r2SCAN+rVV10 gives ScPdAs in F-43m, #216 a calculated band gap of 0.55 eV.
r2SCAN meta-GGA predicts that LiRhIrAs in P4/nmm, #129 has a net moment of 0.00 μB per atom.
r2SCAN meta-GGA predicts that NaHSe in Ama2 has a bulk modulus of 15 GPa.
r2SCAN+rVV10 gives K3SbSe4 (potassium tetraselenoantimonate) in R3c, #161 a net moment of 0.00 μB per atom.